Simulation summary

- AgYS₂O₈ [C2/m, No. 12]: GGA-PBEsol (remark: doubtful) harmonic mean of the directional hole effective masses 2.946 m_e
- bcc argon: TASK (remark: doubtful) harmonic mean of the directional hole effective masses 4.352 m_e
- Cu3VSe2Te2 [R3m]: LDA harmonic mean of the directional hole effective masses 0.538 m_e
- YbFCl [P4/nmm], at 3 GPa: SCAN (remark: 4f levels left out) harmonic mean of the directional hole effective masses 1.196 m_e, median energy of optical excitations 11.44 eV